Simulation summary

Q: What does r2SCAN on r2SCAN+rVV10 geometries give for an Al atom (in C2H6Al; bonded to 2 C, and to 3 Cu of the surface) of the adsorbed product of the step AlMe3 → AlMe2* + Me* on bare Cu(111) (coverage 1.14 per nm²) (remark: the product may have lower forms)?
A: The ground-state Bader charge of Al is 2.03 e, the Bader charge on core-ionised Al, counting the hole's positive charge is 1.29 e and the Bader electron gain ΔN of the adsorbate in response to core ionization (overestimates the transferred charge) is 1.45.

Task: estimate the r2SCAN+rVV10 result for the reaction Si-O + H2 → Si-H + H-O of one molecule with one Si-O bond in glassy SiO_x at x = 1.5 (Si44O66 structural model) (at one 1.63 Å bond picked as typical, with the attacked Si bonded to 3 O and 1 Si, and the leaving O to 2 Si at an angle of 146° to the bond, at the transition state) (remark: the glass is a bond-switching model).
Answer: imaginary frequency ν‡ with the rest of the glass network frozen 652 cm^-1, distance between the attacked Si and the leaving O 1.86 Å, distance of the molecule's attacking hydrogen atom from the attacked silicon atom 1.66 Å, internuclear distance r between the attacking and transferred H atoms of the molecule 1.26 Å and distance between the leaving O and the transferred H 1.06 Å

Task: estimate the rev-vdW-DF2 result for the decomposition Al(CH3)3I* → Al(CH3)2I* + CH3* on CuAl(001) in its η2 phase (Al/Cu-terminated, axes b < c < a) (remark: this method puts whole depositions too far uphill).
Answer: reaction energy with each species adsorbed separately -0.76 eV

Q: What does HSE06 on r2SCAN geometries give for an O atom (bonded to 4 In; 3.80 Å from the defect) at an O vacancy (charge 0; the missing O was bonded to 4 In; nearest metals In at 1.7 Å, In at 2.2 Å, In at 2.4 Å, In at 2.8 Å and In at 3.3 Å) in amorphous In-Ga oxide (In:Ga = 3:1) (remark: such values missed their lab check; a learned potential made the glass; it may ionize in a larger cell)?
A: The ¹⁷O quadrupolar coupling constant C_Q is -2.81 MHz.

Q: What does r2SCAN ΔSCF on r2SCAN+rVV10 geometries give for an N atom (in C8H18N2W; bonded to C and W, and to Ga of the surface) of the adsorbed product of the step O-H* + O-W(NtBu)2(NMe2)* → (O)2W(NtBu)2* + HNMe2 (earlier: W(NtBu)2(NMe2)2 binds at O-H and loses NMe2 as HNMe2) on amorphous InGaZnO4 surface at a coverage of 6.9 OH per nm² (coverage 0.86 per nm²) (remark: not checked against measurements; one small patch, and a learned potential made the glass; the surface is metastable, as it has a lower form; the product may have lower forms)?
A: The core-level N 1s binding-energy shift (relative to N bonded to C and W in gaseous W(NtBu)2(NMe2)2) is 0.35 eV, the initial-state part of the N 1s shift (relative to N bonded to C and W in gaseous W(NtBu)2(NMe2)2) is 1.06 eV and the final-state (screening) part of the N 1s shift (relative to N bonded to C and W in gaseous W(NtBu)2(NMe2)2) is -0.71 eV.

Q: What does PBE0-D3(BJ) on r2SCAN+rVV10 geometries give for the reaction Si-O + NH3 → Si-NH2 + H-O of one molecule with one Si-O bond in TiSi2O6 in non-crystalline form (at one 1.61 Å bond picked as typical, with the attacked Si bonded to 4 O, and the leaving O to 2 Si at an angle of 134° to the bond) (remark: the same calculation in r2SCAN+rVV10 missed its lab check on reaction energies; a learned potential made the glass; other bonds change too; the search is unsure in glasses with a metal; the attacked bond doesn't fully break; counted from a lower form of the glass)?
A: The reaction energy relative to the gas-phase molecule and the pristine glass (negative = exothermic) is 0.93 eV.

Task: estimate the r²SCAN result for a Zn atom (bonded to 4 O; 2.44 Å from the defect) at an O vacancy holding one H (charge -1; as H on metal; the missing O was bonded to 1 Ga and 3 Zn; nearest metals Zn at 1.7 Å, Ga at 1.7 Å, Zn at 1.8 Å, Zn at 2.1 Å and Zn at 3.7 Å) in amorphous Ga-Zn oxide (Ga:Zn = 1:1) (remark: such values missed their lab check; a learned potential made the glass; it may ionize in a larger cell; metals trap two of the electrons).
Answer: C_Q(⁶⁷Zn) 10.7 MHz and EFG asymmetry parameter η 0.68

Q: What does GGA-PBEsol give for a single Mn adatom on monolayer h-BN under 1.5% of biaxial tension (remark: the same calculation in r2SCAN+rVV10 missed its lab check on metal adatoms; a closer site of lower spin may have been missed)?
A: The adatom binding energy relative to the free atom (negative = bound) is -0.084 eV.

Q: What does r²SCAN give for off-center Cl on Al's site in Al6Re (space group Cmcm) (the 8f Al site) (remark: not checked against measurements; a lower pair with a displaced host atom isn't counted; only metastable, as the same atoms are lower as a pair)?
A: The formation energy above that of the most favorable Cl site, at the Al-rich extreme where the formation energy of a native defect falls to zero is 1.31 eV, the formation energy above that of the most favorable Cl site, at the Re-rich extreme where the formation energy of a native defect falls to zero is 0.20 eV and the relative formation energy of Cl (most stable site = 0) at chemical potentials midway between the two limits is 0.43 eV.

Q: What does r²SCAN give for a Li substitutional on Y in trigonal YOF?
A: The distance between Li and its nearest neighbor O in the 0 charge state is 1.95 Å and the off-center distance of the Li dopant, charge state 0 is 0.47 Å.

Task: estimate the HSE06 on r2SCAN geometries result for 4H-SiC (P63mc) doped with 7.6×10²⁰ cm⁻³ Te (1.56% of the C sublattice) (periodic array of neutral dopants, site beside 4 Si (hexagonal), at the undoped r2SCAN lattice, site symmetry m, no spin-orbit coupling) (remark: not checked against measurements; another form is close in energy, and other methods may prefer it; the valence band edge is ill-defined).
Answer: calculated average energy of the next-to-lowest dopant band within the band gap, referenced to the valence-band maximum 2.30 eV, calculated second-lowest in-gap impurity band bottom above the VBM 1.96 eV, calculated maximum energy of the second-lowest defect band in the gap above the VBM 2.42 eV, filling of the second-lowest impurity band in the gap 100 %, on-site Te contribution to the second-lowest impurity band in the forbidden gap 6 % and localization on the atoms neighbouring Te of the second-lowest in-gap impurity band 25 %

Q: What does HISS give for an O–Al defect pair (O_i–Al_Si) in Si (net spin 0 μB at charge +1 and 1 μB at charge 0) (remark: one charge is never the lowest (negative U); one vibration describes it poorly; from an extrapolated curve; such values missed their lab check)?
A: The Huang–Rhys factor in charge state +1, starting from the geometry of charge state 0 is 21 and the Huang–Rhys factor in charge state 0, starting from the geometry of charge state +1 is 46.

Q: What does HSE give for an O–Mg defect pair (O_C–Mg_Si) in 4H-SiC (space group P63mc) (4H polytype, charge -1, spin 1/2, on the hexagonal site of C and the quasi-cubic site of Si, about Cs symmetry, nucleus: C with 4 Si at 1.88 to 1.90 Å, 3.57 Å from the atom with the most spin)?
A: The isotropic ¹³C hyperfine coupling constant is 14.6 MHz, the dipolar part of the ¹³C hyperfine interaction, (A∥ − A_iso)/2 is 0.26 MHz, the net spin within the atom's Voronoi cell is 0.003 electrons and the PAW-sphere s spin population of the atom is 0.002 electrons.

Task: estimate the ωB97M-V/C-PCM//B3LYP-D4 result for the aqueous oxidation of the Si-Si bond of Si(OH)-Si at a corner of a ten-atom cage cut from silicon and capped with H, as on a (111) face (a cluster model of silicon) by H2O2 with HCl (3 further explicit waters, etchant at 1 mol/L, its parts already together, an alternative to the lowest path found, one-step oxidation) (remark: this method missed its lab check; probably too high, as this functional overestimates saddles with a long O-O bond).
Answer: largest free energy barrier at 25 °C measured from the reactants or any preceding minimum 134.6 kJ/mol

Task: estimate the harmonic transition-state theory on rev-vdW-DF2 result for dissociation of adsorbed N2H4 into 2 adsorbed NH2 on Mo(321) at a F precoverage of 10.8 nm⁻² (A = 1.11 nm²) (remark: this method missed its lab check on clean surfaces' barriers; the layer rearranges into a higher form than its reference, and a lower one may exist).
Answer: lg(k_fwd/s⁻¹) at 200 °C 6.2, lg(k_fwd/s⁻¹) at 300 °C 7.4 and lg(k_fwd/s⁻¹) at 400 °C 8.3

Q: What does r2SCAN+rVV10 on rescaled rev-vdW-DF2 geometries give for the Sc_Ni defect 1.4 Å beneath the Al-terminated (100) surface of NiAl (remark: the same calculation in rev-vdW-DF2 missed its lab check on pure metals; the clean slab may be magnetic; metastable, as a structure with a displaced host atom lies lower)?
A: The Sc-for-Ni substitutional energy E_subst (reference states: pure solid Sc, pure ferromagnetic solid Ni) is 1.58 eV.

Task: estimate the DD-PBE0 on HSE06 geometries result for an O–Mg defect pair (O_P–Mg_Ga) in GaP (charge -1, spin 1/2, about Cs symmetry, nucleus: P with 4 Ga at 2.36 to 2.38 Å, 2.38 Å from the atom with the most spin).
Answer: net spin within the atom's Voronoi cell 0.045 electrons

Task: estimate the G0W0@ωB97X-D3(BJ)//ωB97X-D3(BJ) result for gaseous NCl2 (name: nitrogen dichloride) (remark: not checked against measurements).
Answer: IE of occupied level 7, numbered from the top with degenerate levels merged 15.3 eV, IE of occupied level 8, numbered from the top with degenerate levels merged 15.6 eV, IE of occupied level 9, numbered from the top with degenerate levels merged 15.9 eV, IE of occupied level 10, numbered from the top with degenerate levels merged 16.7 eV, IE of occupied level 11, numbered from the top with degenerate levels merged 17.0 eV and IE of occupied level 12, numbered from the top with degenerate levels merged 21.7 eV

Q: What does r2SCAN+rVV10//rev-vdW-DF2 give for the reaction 3 Al(CH3CH(CH2)CH3)3(g) + Ni(CO)4(g) → NiAl3(s) + 9 CH3C(CH2)CH3(g) + 4 CO(g) + 9/2 H2(g) (remark: this method missed its lab check, putting depositions too far uphill)?
A: The reaction energy without zero-point or thermal corrections is 8.35 eV, the ΔrG at 200 °C, pi = 1 bar for every gas is -2.41 eV, the ΔrG at 300 °C, pi = 1 bar for every gas is -4.34 eV and the ΔrG at 400 °C, pi = 1 bar for every gas is -6.27 eV.

Task: estimate the B3LYP-D4/C-PCM result for the first transition state in the aqueous cleavage of the Si-Ge bond of Si(OH)2-Ge on an edge of a ten-atom cage cut from silicon and capped with H, as on a (100) face, with Si elsewhere (a cluster model of SiGe) by OH⁻ (3 further explicit waters, etchant at 1 mol/L, associative path; at this point: Si-O forms).
Answer: Si–Ge distance to the leaving group 2.439 Å, imaginary frequency magnitude 187 cm^-1, Si-O distance (forming bond) 2.400 Å and angle between the forming bond and the leaving-group bond 172 degrees

Q: What does rev-vdW-DF2//r2SCAN+rVV10 give for the reaction O-WCl4* + N2H4 → O-WCl3(NHNH2)* + HCl (co-reactant's ligand exchange; following O-H* + WCl5 → O-WCl4* + HCl; the grafted W is bonded to one O and one OH of the surface) on α-cristobalite SiO2(101) with 4.9 single silanols per nm² (1.63 nm² cell) (remark: r2SCAN+rVV10 missed its lab check on barriers; the saddle may be that of another motion)?
A: The activation barrier relative to the adsorbed state is 1.29 eV and the ETS relative to separated reactants is -0.38 eV.

Task: estimate the r2SCAN+rVV10 result for the polar Pca2₁ phase of Hf0.5Zr0.5O2 with 12.5 cat.% Tm and compensating vacancies on 3.12% of O sites (stress-free, one quasi-random Hf14Zr14Tm4O62 cell, uniform polarization reversal with oxygen crossing the cation planes, through Pbcm).
Answer: anion switching displacement relative to the cations (mean) 0.771 Å and path-averaged dynamical charge of the anion -2.01 e

Task: estimate the ωB97M-V/SMD//B3LYP-D4 with no outer waters and a literature proton hydration energy result for the reaction [CeF4(H2O)4](aq) ⇌ [CeF4(OH)(H2O)2]⁻(aq) + H2O + H⁺(aq) (remark: this method missed its lab check; the method's mean absolute error on like measurements is 4.1 log units).
Answer: dissociation constant (pKa, 25 °C) 5.7 and standard Gibbs free energy of reaction at 25 °C 32.7 kJ/mol

Task: estimate the rev-vdW-DF2 result for the reaction Ni(iPr-amd)2(g) + 2 SiH4(g) → NiSi2(s) + 2 CH3CH(CH3)NCHCH3(g) + 2 CH3CN(g) + C2H2(g) + 6 H2(g) (iPr-amd: N,N'-diisopropylacetamidinate) (remark: this method missed its lab check, putting depositions too far uphill).
Answer: reaction energy without zero-point or thermal corrections 3.93 eV, ΔrG at 200 °C, pi = 1 bar for every gas -2.57 eV, ΔrG at 300 °C, pi = 1 bar for every gas -3.73 eV and ΔrG at 400 °C, pi = 1 bar for every gas -4.89 eV